Relaxed structures from a DFT study of an N vacancy near the interface of Si3N4 on the polar faces of GaN

They can include metastable forms and reference structures, such as a clean host or a free molecule. Learned potentials proposed many of the starting structures, and made any amorphous part.

A periodic cell (Ga150H42N291Si100, charge -1), relaxed in HSE06:
583
Lattice="11.0371 11.4701 0 -11.9201 11.4701 0 -0.2932 -0.2245 23.9293" pbc="T T T"
H -4.25 10.306 0.019
H 7.204 10.33 0.039
N -1.755 12.689 0.429
N 9.739 12.696 0.481
N -0.426 18.097 0.525
N 0.02 6.606 0.572
N -2.298 4.398 0.691
N -2.743 15.865 0.664
N 2.171 8.852 0.828
N -0.936 9.627 0.782
N -7.167 11.053 0.798
N 4.327 11.113 0.809
N -4.935 13.427 0.827
N 6.565 13.441 0.827
N 3.397 14.214 0.842
N 0.313 15.037 0.82
N -5.787 16.451 0.759
N 5.698 16.461 0.764
N 1.721 20.321 0.848
N -1.381 21.101 0.802
N 0.758 3.542 0.878
N 3.054 5.759 0.888
N -3.172 7.357 0.93
N -6.215 8.07 0.907
N 5.265 8.081 0.885
N -10.23 11.885 0.888
N 1.253 11.906 0.853
N -8.093 14.148 0.878
N 2.609 17.252 0.88
N -3.616 18.823 0.929
N -4.062 10.396 1.005
N 7.421 10.406 1.022
Ga -3.185 13.959 1.234
Ga -2.248 10.965 1.305
Ga 9.236 10.969 1.332
Ga -0.04 13.15 1.344
Ga 8.312 13.967 1.266
Ga 0.411 1.66 1.402
Ga -0.532 4.86 1.434
Ga 4.753 6.258 1.406
Ga 1.781 7.021 1.363
Ga -1.345 7.834 1.355
Ga 0.845 10.183 1.377
Ga 2.938 12.395 1.445
Ga -6.236 14.637 1.408
Ga 5.258 14.653 1.405
Ga -0.98 16.342 1.399
Ga -4.074 17.025 1.448
Ga 4.309 17.726 1.421
Ga 1.326 18.495 1.361
Ga -1.79 19.307 1.353
Ga 0.396 21.639 1.414
Ga 2.58 4.066 1.48
Ga -3.628 5.563 1.463
Ga -7.565 9.316 1.518
Ga 3.92 9.347 1.478
Ga -5.39 11.731 1.455
Ga 6.107 11.753 1.479
Ga -8.54 12.337 1.485
Ga 2.129 15.562 1.466
Ga -4.48 8.61 1.561
Ga 7.002 8.616 1.555
N -2.676 2.504 3.284
N 1.689 7.087 3.346
N -1.376 7.844 3.313
N 0.812 10.124 3.349
N -2.264 10.936 3.286
N 9.222 10.936 3.31
N -0.092 13.217 3.322
N -3.127 13.975 3.258
N -0.96 16.305 3.323
N -1.816 19.315 3.314
N 0.357 1.732 3.37
N 2.567 3.993 3.419
N -0.514 4.825 3.352
N -3.603 5.548 3.384
N 4.816 6.316 3.376
N -7.574 9.354 3.432
N 3.911 9.368 3.398
N -5.391 11.66 3.407
N 6.1 11.673 3.42
N -8.445 12.404 3.43
N 3.035 12.429 3.396
N -6.271 14.729 3.37
N 5.216 14.737 3.368
N 2.121 15.477 3.405
N -4.046 17.017 3.369
N 4.37 17.785 3.391
N 1.242 18.558 3.352
N 0.37 21.585 3.385
N -4.48 8.61 3.465
N 7.004 8.613 3.459
Ga 0.801 3.505 4.011
Ga -2.269 4.267 3.994
Ga 3.024 5.802 3.969
Ga -0.054 6.598 4.011
Ga -3.131 7.333 4.018
Ga 5.229 8.083 4.044
Ga 2.122 8.862 4.002
Ga -0.952 9.648 3.961
Ga -4.025 10.424 4.005
Ga 7.46 10.426 4.011
Ga 4.344 11.163 4.041
Ga -10.238 11.912 4.011
Ga 1.239 11.927 3.962
Ga -1.834 12.707 3.975
Ga 9.649 12.703 4.011
Ga -4.91 13.464 3.95
Ga 6.574 13.475 3.965
Ga -8.02 14.197 4.034
Ga 3.46 14.215 4.019
Ga 0.354 14.984 3.986
Ga -2.712 15.735 3.973
Ga -5.818 16.497 4.011
Ga 5.661 16.502 4.025
Ga 2.577 17.279 3.983
Ga -0.5 18.068 4.016
Ga -3.571 18.8 4.011
Ga 1.675 20.324 4.038
Ga -1.394 21.112 3.99
Ga -6.25 8.078 4.068
Ga -7.133 11.148 4.073
N -2.267 4.276 5.942
N 3.02 5.8 5.931
N 2.129 8.876 5.946
N -0.96 9.649 5.916
N 1.242 11.937 5.932
N -1.836 12.696 5.936
N -4.917 13.455 5.925
N 6.568 13.466 5.934
N 0.362 14.991 5.939
N -2.708 15.745 5.925
N 2.576 17.281 5.949
N -3.576 18.811 5.95
N -1.396 21.117 5.948
N -1.388 1.223 5.971
N 0.806 3.508 5.962
N -5.365 5.037 5.965
N -0.072 6.58 5.953
N -3.143 7.343 5.956
N -6.255 8.094 6.001
N 5.23 8.095 5.975
N -9.353 8.873 5.984
N -4.032 10.412 5.955
N 7.459 10.416 5.957
N -7.138 11.155 6.013
N 4.346 11.167 5.979
N -10.235 11.924 5.981
N -8.02 14.207 5.982
N 3.461 14.226 5.965
N -5.804 16.498 5.951
N -0.512 18.054 5.963
Ga 0.377 1.732 6.639
Ga -2.716 2.494 6.598
Ga 2.576 4.021 6.597
Ga -0.501 4.788 6.593
Ga -3.597 5.554 6.571
Ga 4.782 6.295 6.576
Ga 1.71 7.082 6.566
Ga -1.381 7.878 6.585
Ga -4.478 8.625 6.581
Ga 7.009 8.626 6.563
Ga -7.588 9.369 6.625
Ga 3.896 9.377 6.579
Ga -10.675 10.148 6.637
Ga 0.802 10.157 6.58
Ga -2.271 10.915 6.593
Ga 9.215 10.912 6.626
Ga -5.363 11.679 6.603
Ga 6.123 11.683 6.588
Ga -8.476 12.434 6.636
Ga 3.005 12.445 6.588
Ga -0.071 13.211 6.593
Ga -3.163 13.964 6.577
Ga -6.249 14.711 6.589
Ga 5.231 14.718 6.592
Ga 2.13 15.499 6.593
Ga -0.947 16.262 6.589
Ga -4.039 17.023 6.559
Ga 4.338 17.769 6.607
Ga 1.264 18.554 6.604
Ga -1.822 19.347 6.608
N -2.718 2.501 8.549
N -0.489 4.789 8.541
N -3.601 5.566 8.507
N 4.784 6.281 8.514
N 1.71 7.083 8.499
N -1.38 7.904 8.527
N -4.487 8.63 8.524
N 7.008 8.634 8.499
N 3.898 9.368 8.51
N 0.802 10.159 8.538
N -2.28 10.918 8.548
N 6.117 11.674 8.544
N 3.008 12.453 8.532
N -3.17 13.972 8.528
N -6.258 14.705 8.538
N 5.226 14.713 8.541
N -0.937 16.27 8.54
N -4.044 17.038 8.494
N 1.266 18.56 8.545
N 0.384 1.733 8.608
N 2.576 4.016 8.551
N -6.696 6.289 8.554
N -7.592 9.358 8.563
N -10.67 10.148 8.605
N 9.214 10.913 8.585
N -5.379 11.668 8.564
N -8.478 12.438 8.589
N -0.069 13.218 8.556
N 2.129 15.497 8.551
N -1.818 19.377 8.556
Ga -2.272 4.303 9.139
Ga -0.062 6.604 9.115
Ga -3.147 7.356 9.122
Ga -6.248 8.083 9.148
Ga 5.242 8.077 9.082
Ga 2.127 8.865 9.143
Ga 4.323 11.161 9.132
Ga -2.722 15.773 9.127
Ga -5.797 16.487 9.146
Ga -3.592 18.826 9.125
Ga -1.393 1.231 9.216
Ga -5.352 5.019 9.165
Ga 3.009 5.8 9.176
Ga -9.352 8.86 9.233
Ga -0.948 9.682 9.239
Ga -4.043 10.402 9.189
Ga 7.44 10.399 9.192
Ga -7.164 11.144 9.191
Ga 1.26 11.935 9.204
Ga -1.839 12.703 9.175
Ga -4.932 13.454 9.19
Ga 6.552 13.455 9.191
Ga -8.026 14.225 9.227
Ga 3.453 14.229 9.205
Ga 0.383 14.994 9.229
Ga 2.564 17.274 9.207
Ga -0.507 18.077 9.153
Ga 0.837 3.52 9.25
Ga -10.22 11.916 9.294
Ga -1.381 21.148 9.303
N -0.073 6.641 11.028
N -3.137 7.378 11.036
N 5.259 8.034 10.994
N -3.589 18.844 11.039
N -2.273 4.342 11.063
N -5.336 4.985 11.116
N 2.995 5.808 11.115
N -6.236 8.046 11.083
N 2.137 8.851 11.074
N -7.204 11.094 11.127
N 4.29 11.123 11.059
N 1.268 11.941 11.145
N -1.858 12.715 11.114
N -2.729 15.808 11.05
N -5.785 16.451 11.091
N -0.522 18.114 11.073
N -1.415 1.246 11.159
N 0.84 3.541 11.241
N -9.341 8.834 11.189
N -0.953 9.745 11.247
N -4.061 10.4 11.161
N 7.423 10.394 11.163
N -4.928 13.438 11.157
N 6.555 13.441 11.157
N -8.024 14.235 11.182
N 3.452 14.239 11.157
N 0.379 15.012 11.225
N 2.553 17.283 11.154
N -10.214 11.902 11.265
N -1.375 21.209 11.338
Ga 3.943 9.297 11.592
Ga -2.705 2.571 11.719
Ga -0.507 4.879 11.656
Ga -3.601 5.623 11.726
Ga -6.685 6.25 11.709
Ga 4.789 6.262 11.668
Ga 1.667 7.077 11.739
Ga -1.385 7.905 11.722
Ga -4.481 8.586 11.707
Ga 6.975 8.578 11.704
Ga -5.451 11.639 11.729
Ga 6.032 11.637 11.716
Ga -3.142 14.03 11.696
Ga -0.972 16.342 11.658
Ga -4.062 17.087 11.716
Ga -7.554 9.28 11.755
Ga 0.897 10.159 11.841
Ga -2.354 11.003 11.843
Ga 3.026 12.43 11.823
Ga -0.083 13.187 11.809
Ga -6.255 14.694 11.78
Ga 5.219 14.685 11.776
Ga 1.212 18.528 11.831
Ga -1.86 19.369 11.765
Ga 0.358 1.729 11.867
Ga 9.119 11.001 11.884
Ga -8.443 12.439 11.88
Ga 2.157 15.524 11.918
Ga 2.616 4.073 11.955
Ga -10.553 10.114 12.017
H 0.244 1.587 13.417
H 3.213 12.558 13.396
H -0.164 12.949 13.353
N 4.99 6.114 13.545
N 4.089 8.766 13.51
H -8.25 12.582 13.451
N -2.918 14.389 13.545
N -2.534 2.957 13.572
N -0.642 5.224 13.585
N -3.368 5.772 13.636
N -6.458 6.085 13.603
N -1.474 7.83 13.622
N -4.491 8.265 13.595
N 6.93 8.261 13.588
N -5.795 11.535 13.569
N 5.683 11.512 13.553
N -1.139 16.67 13.592
N -3.865 17.198 13.632
N 1.409 7.25 13.656
N -7.424 8.663 13.743
N 1.494 9.997 13.676
N -2.002 19.275 13.664
N 2.994 4.293 13.825
N 2.498 15.749 13.798
N 0.904 18.628 13.753
H 4.351 9.681 13.91
N -2.87 11.451 13.932
N -6.307 14.62 13.902
N 5.134 14.59 13.892
H 0.032 4.572 14.017
N -9.888 9.841 13.96
N 8.586 11.454 13.967
H -0.468 16.01 14.013
Si -2.286 4.581 14.091
H -7.222 9.595 14.132
H -5.337 14.888 14.1
H 6.104 14.859 14.095
Si -2.768 16.018 14.079
Si -3.062 7.414 14.15
Si -5.979 7.595 14.194
Si 5.413 7.623 14.184
Si 2.393 8.588 14.16
Si -3.607 18.85 14.177
Si -0.178 6.88 14.258
Si -0.718 18.312 14.28
Si -7.323 16.148 14.368
Si 4.098 16.111 14.36
H 0.642 2.762 14.531
H -2.14 10.939 14.48
H 9.343 10.968 14.502
H 0.022 14.087 14.464
Si 1.924 19.814 14.483
Si -4.495 11.191 14.622
Si 5.207 12.808 14.617
Si -6.232 12.86 14.634
Si 6.953 11.144 14.65
Si -3.021 13.166 14.725
Si 8.431 13.182 14.735
Si 0.873 10.556 15.118
N 0.111 14.848 15.138
N 0.659 3.518 15.215
Si -10.522 10.648 15.26
N -4.594 12.85 15.312
N 6.852 12.819 15.326
Si 1.722 15.374 15.268
Si 2.267 4.105 15.365
N -10.315 12.322 15.539
N 1.106 12.194 15.569
N -1.198 22.18 15.64
N -0.792 10.595 15.663
N -2.717 15.73 15.738
N -2.211 4.357 15.759
N -1.295 1.892 15.881
N -5.777 7.644 15.903
N 5.38 7.578 15.884
N -2.994 7.846 15.858
N 6.47 10.097 15.894
N -4.887 10.174 15.913
N 4.214 11.93 15.896
N -7.216 12.024 15.923
N -1.768 13.25 15.939
N 2.898 14.2 15.852
N -3.634 19.241 15.89
N -0.331 6.803 16.013
N -8.543 14.366 15.982
N -0.924 18.241 16.02
N 4.742 5.002 16.094
N 4.219 16.307 16.085
Si -0.78 3.519 16.176
N -8.678 8.03 16.163
Si -1.291 14.887 16.171
Si -0.031 0.85 16.279
Si -0.509 12.182 16.321
Si 2.595 12.626 16.294
Si -8.831 12.765 16.317
H -2.358 5.156 16.359
N 2.155 5.517 16.39
Si 6.76 8.461 16.444
Si -4.428 8.587 16.428
Si 2.839 8.749 16.418
H -2.91 16.493 16.373
N 1.465 16.725 16.399
N 1.344 9.637 16.566
Si 3.807 6.48 16.66
Si -1.638 7.561 16.888
Si -7.102 7.931 16.885
N -10.2 10.009 16.883
Si 5.197 10.805 16.911
Si -6.198 10.883 16.902
Si -2.246 19.026 16.891
H 5.959 13.531 17.019
Si 4.062 14.816 16.977
H -5.595 13.683 17.123
Si -7.468 15.075 17.107
Si -0.004 17.222 17.141
Si 0.655 5.831 17.172
Si -0.189 10.041 17.224
Si 2.962 16.871 17.2
Si -0.822 21.665 17.253
N -7.239 9.59 17.483
N 4.064 9.565 17.491
N -0.315 4.251 17.622
Si -8.97 9.161 17.585
N -0.874 15.678 17.603
N 5.253 13.854 17.687
H -4.654 6.081 17.823
N -6.312 13.95 17.798
N -1.113 8.866 17.928
H -5.186 17.474 17.89
N -1.67 20.381 17.875
N -0.1 0.32 17.985
N -0.445 11.652 18.007
N -9.285 12.806 17.964
N 2.222 12.808 17.954
N -2.054 6.415 18.08
N -4.387 8.777 18.14
N 7.037 8.799 18.14
N 6.369 11.575 18.136
N -2.604 17.882 18.112
N 3.602 18.175 18.088
N -5.082 11.598 18.163
N 3.034 15.476 18.2
H -9.92 12.084 18.269
N 3.425 4.032 18.41
N 4.074 6.685 18.384
H 1.791 12.023 18.42
H -3.095 13.513 18.575
N 0.104 18.213 18.577
N 0.641 6.751 18.659
H 8.303 13.613 18.73
Si -3.532 5.994 18.773
Si 3.809 8.374 18.796
Si 7.403 10.397 18.826
Si -4.071 17.44 18.848
Si -4.09 10.367 18.87
Si 2.224 14.198 18.949
Si -1.403 3.901 19.005
Si -9.248 14.125 19.035
Si -1.87 15.327 19.038
N -1.791 2.219 19.092
Si -6.046 12.721 19.14
Si 5.501 12.798 19.108
N -2.207 13.619 19.058
N -3.133 4.419 19.3
N -9.369 8.816 19.315
Si -1.069 0.697 19.399
Si 3.917 5.315 19.43
Si -0.888 6.492 19.37
N 9.021 10.704 19.423
Si -1.475 12.093 19.386
N -3.597 15.856 19.356
Si -1.407 17.968 19.366
N -2.459 10.642 19.467
N 2.286 8.652 19.635
Si -1.306 9.266 19.613
Si -1.833 20.759 19.581
Si -4.956 8.123 19.7
Si 6.514 8.248 19.711
Si 3.822 17.758 19.803
N -6.959 11.343 19.942
N 0.816 14.481 19.944
Si 1.126 18.714 19.908
N 1.253 2.918 20.011
N 4.593 11.537 19.974
N -0.592 4.947 20.097
Si 1.62 7.114 20.09
N 4.875 8.461 20.096
N -1.024 16.432 20.065
N -3.961 6.856 20.231
N -6.569 7.925 20.245
N -8.117 13.66 20.221
N 3.306 13.824 20.2
N -6.521 16.112 20.192
N 4.977 16.404 20.167
N 2.099 17.325 20.245
N 2.432 5.596 20.349
N -1.552 7.754 20.323
N -4.815 9.749 20.308
N 6.802 9.874 20.349
N 5.941 13.994 20.331
N -4.533 18.368 20.281
N -2.087 19.244 20.287
Si -4.373 4.081 20.416
N -5.455 13.763 20.445
Si -4.837 15.39 20.424
N -9.803 11.722 20.538
N 1.739 11.764 20.529
N -0.485 21.317 20.541
N 0.057 9.835 20.578
Si -9.777 10.007 20.564
Si 0.652 16.111 20.593
Si 1.028 4.532 20.653
Si 1.816 10.015 20.661
Si -6.685 9.713 20.787
Si 4.951 10.025 20.842
Si -8.167 12.079 20.842
Si 4.442 14.872 20.759
Si 3.347 12.247 20.852
Si -6.955 14.596 20.897
Si 0.712 13.051 21.049
Si 1.125 1.529 21.102
H -0.304 10.658 21.074
N -0.899 12.369 21.13
H -0.845 22.124 21.066
N -0.49 0.892 21.162
Si -2.769 7.36 21.461
N 0.209 18.819 21.519
Si -3.266 18.852 21.468
H -0.345 19.672 21.458
N 0.699 7.286 21.646
H 0.2 8.172 21.561
N -8.333 9.853 21.659
N 3.249 10.024 21.74
Si -4.201 10.066 21.912
Si 7.369 10.145 21.949
N -3.531 11.718 22.129
N -4.114 4.304 22.163
N 7.981 11.787 22.191
N -4.574 15.718 22.158
N -3.266 8.72 22.324
H -4.352 12.313 22.269
N 0.306 16.295 22.304
N -2.409 17.485 22.342
N 0.712 4.764 22.364
N -1.948 6.01 22.382
N 8.232 8.749 22.364
N -5.94 10.105 22.396
N 5.644 10.299 22.446
N 4.08 15.163 22.421
Si -1.638 1.253 22.531
H 5.436 6.051 22.511
N -7.863 12.334 22.514
N 3.688 12.486 22.515
Si -2.1 12.698 22.482
N 1.242 13.784 22.529
N -1.805 14.478 22.503
N -7.363 14.984 22.504
N 1.663 2.245 22.587
N -1.363 3.004 22.556
H -5.938 6.155 22.574
H 7.176 12.294 22.568
Si -0.641 17.696 22.624
Si -0.194 6.182 22.689
Si -2.514 4.379 22.842
Si -2.967 15.841 22.814
Si -6.141 16.151 22.937
Si 5.363 16.218 22.941
Si -7.416 10.765 22.977
Si 4.119 10.912 23.002
Si 2.994 13.932 23.047
Si -0.07 14.814 23.026
Si 0.364 3.3 23.092
Si -8.512 13.8 23.092
H 1.934 8.621 23.738
H -1.307 9.378 23.693
H -1.743 20.861 23.713
H -3.512 7.288 23.85
H -6.473 7.903 23.819
H 5.009 7.899 23.797
H -3.948 18.764 23.85
H 1.485 20.109 23.758
